Calculated properties

The band of the Si-O stretch of OH bonded to Si (mixed with the bend of OH bonded to Si; motion of the slab's own bonds; 5 modes per cell) at the reacting site before the step Hf-O-H* + AlMe3 → Hf-O-AlMe2* + CH4 (earlier: HfCl4 binds at O-H and loses Cl as HCl, then H2O replaces the grafted group's Cl with OH, releasing HCl (three times)) on OH-terminated α-cristobalite SiO2(101) with 4.9 single Si-OH groups per nm² (1.6 nm² per periodic cell) was studied in DFT (PBEsol), where its mean length of the stretching bonds equals 1.632 Å.